Q: What does r2SCAN-D4//ωB97X-D3(BJ) give for the gas-phase ion-pair formation e⁻ + Nb(NMe2)3 → Nb(NMe2)2⁺ + NMe2⁻ + e⁻ (remark: not checked against measurements)?
A: The 0 K thermochemical limit for the reaction is 8.31 eV.

Q: What does ωB97M-V//ωB97X-D3(BJ) give for the gas-phase ion-pair formation e⁻ + SnH2(NCMe) → SnH2⁻ + MeCN⁺ + e⁻ (NCMe: acetonitrile) (remark: not checked against measurements)?
A: The 0 K thermochemical limit for the reaction is 11.31 eV.

Task: estimate the ωB97M-V//ωB97X-D3(BJ) result for the gas-phase dissociative electron attachment e⁻ + Se(vinyl)Cl → SeCl + C2H3⁻ (remark: not checked against measurements).
Answer: 0 K thermochemical limit for the reaction 2.30 eV

Q: What does ωB97M-V//ωB97X-D3(BJ) give for the gas-phase dissociative ionization e⁻ + Ta(tBu)F4 → Ta(tBu)F3 + F⁺ + 2 e⁻ (remark: not checked against measurements)?
A: The 0 K thermochemical limit for the reaction is 23.50 eV.

Task: estimate the r2SCAN-D4//ωB97X-D3(BJ) result for the gas-phase dissociative electron attachment e⁻ + SiMe3(O2CH) → SiMe2(O2CH)⁻ (rearranged) + CH3 (remark: not checked against measurements).
Answer: 0 K thermochemical limit for the reaction 2.35 eV

Q: What does r2SCAN-D4//ωB97X-D3(BJ) give for the gas-phase dissociative electron attachment e⁻ + AsHI → AsI⁻ + H (remark: not checked against measurements)?
A: The 0 K thermochemical limit for the reaction is 1.30 eV.

Task: estimate the B2GP-PLYP-D3(BJ)//ωB97X-D3(BJ) result for the gas-phase ion-pair formation e⁻ + Zr(OEt)3 → Zr(OEt)2⁺ + OEt⁻ + e⁻ (remark: not checked against measurements).
Answer: 0 K thermochemical limit for the reaction 9.22 eV

Task: estimate the PBE0-D3(BJ)//ωB97X-D3(BJ) result for the gas-phase DEA reaction RuH₂Cl + e⁻ → RuH₂⁻ + Cl (remark: not checked against measurements; a species has a lower, rearranged form).
Answer: 0 K thermochemical limit for the reaction 2.51 eV

Task: estimate the B2GP-PLYP-D3(BJ)//ωB97X-D3(BJ) result for the gas-phase ion-pair formation e⁻ + SbH2(iPr) → SbH2⁻ + iPr⁺ + e⁻ (remark: not checked against measurements).
Answer: 0 K thermochemical limit for the reaction 8.18 eV

Q: What does ωB97M-V//ωB97X-D3(BJ) give for the gas-phase dissociative electron attachment e⁻ + InMe(OH2) → In(OH2)⁻ (as loosely held pieces) + CH3 (remark: not checked against measurements)?
A: The 0 K thermochemical limit for the reaction is 1.89 eV.

Q: What does B2GP-PLYP-D3(BJ)//ωB97X-D3(BJ) give for the gas-phase dissociative ionization e⁻ + TiF4(OMe2) → TiF3(OMe2) + F⁺ + 2 e⁻ (remark: not checked against measurements)?
A: The 0 K thermochemical limit for the reaction is 22.78 eV.

Task: estimate the ωB97M-V//ωB97X-D3(BJ) result for the gas-phase dissociative ionization e⁻ + Ru(chd) → Ru + chd⁺ + 2 e⁻ (chd: 1,3-cyclohexadiene) (remark: not checked against measurements; unsure, as CCSD(T) disagrees; an atom's spin-orbit lowering may be too small).
Answer: 0 K thermochemical limit for the reaction 10.19 eV

Q: What does r2SCAN-D4//ωB97X-D3(BJ) give for the process ZnCl(OSiH₃)(g) + e⁻ → ZnCl(g) + SiH₃O⁺(g, rearranged) + 2e⁻ (remark: not checked against measurements)?
A: The 0 K thermochemical limit for the reaction is 10.57 eV.

Q: What does B2GP-PLYP-D3(BJ)//ωB97X-D3(BJ) give for the gas-phase dissociative electron attachment e⁻ + MgH(tBu) → Mg(tBu)⁻ + H (remark: not checked against measurements)?
A: The 0 K thermochemical limit for the reaction is 1.83 eV.

Q: What does B2GP-PLYP-D3(BJ)//ωB97X-D3(BJ) give for the gas-phase dissociative ionization e⁻ + ZnMe(CH2SiMe3) → ZnMe⁺ + CH2SiMe3 + 2 e⁻ (remark: not checked against measurements)?
A: The 0 K thermochemical limit for the reaction is 10.40 eV.

Task: estimate the r2SCAN-D4//ωB97X-D3(BJ) result for the electron-induced dipolar dissociation of gaseous SiF(OH)₃ into SiF(OH)₂⁺ and OH⁻ (remark: not checked against measurements).
Answer: 0 K thermochemical limit for the reaction 11.58 eV